Crystal; Space group; Theory; Remark; Formation energy [eV per atom]
Ru₆Pt; R3̄m, #166; r²SCAN+SOC; doubtful: it includes the strain energy of another functional's geometry; 0.1
In₂Ga₄Te₃S₃; Cm, #8; PET-OMat-S+D3(BJ) (machine-learned potential); -; -0.4
Hf₃Si; Pm3̄m, #221; DFT (r2SCAN); -; -0.3
Hf3ZrAl2; P-3m1; PET-OMAD-S (machine-learned potential); -; -0.3
Sc2CoSiGe; C2/m; r²SCAN+rVV10; -; -0.9
VMo6; R-3m; SevenNet-l3i5 (machine-learned potential); -; 0.0
Y₅RhAu₄; P4/mmm, #123; DFT (LDA); doubtful: it includes the strain energy of another functional's geometry; -0.9
Ti₂Se₃; R3̄, #148; mBEEF; doubtful: it includes the strain energy of another functional's geometry; -1.2
PtPd4Bi; C2/m; DFT-PBEsol; -; -0.2
Sc4As3Se; Pm-3m; AM05; doubtful: it includes the strain energy of another functional's geometry; -1.5
La₂PdO₂; I4/mmm, #139; DFT (r2SCAN); -; -2.7
Y₆SiS₅; C2/m, #12; DFT (r2SCAN); -; -2.1
Ba₂SrCaO₄; P4/mmm, #123; DFT (LDA); -; -3.0
CuAlSeTe; Cc, #9; r²SCAN+rVV10; doubtful: it includes the strain energy of another functional's geometry; -0.6
Al₂SnSi₃O₁₁; P1, #1; rev-vdW-DF2; -; -2.7
NbRu₃; I4/mmm, #139; DFT (r2SCAN); -; -0.1